Calculated properties

Formula & Space group & Case & Functional & Result \\
\hline
HfNiGe$_2$ & Pmn2$_1$, #31 & uniaxial strain ε = +1.2% along [001] & DFT (PBEsol) & lattice constant a 3.871 angstrom; b-axis length 5.949 angstrom; length of lattice vector c 5.466 angstrom; density 10.09 g/cm3; average nearest-neighbor distance ⟨d$_{NN}$⟩ 2.468 angstrom; distance from hafnium to the closest atom in its first coordination shell 2.701 angstrom \\
LiNbSe$_3$ & C2/c, #15 & - & PET-MAD-S 1.6 (machine-learned potential) & mean atomic volume 21.9 Å³/atom \\
Sr2HfSnO6 & P4/mmm & - & HSEsol & calculated bandgap energy 3.91 eV \\
TaW4CN4 & P-6m2 & +2% biaxial strain in the (0001) plane & PET-OMAD-S (machine-learned potential) & strain energy per atom 14.44 meV atom⁻¹; avg. in-plane stress (+ = tension) 11.11 GPa \\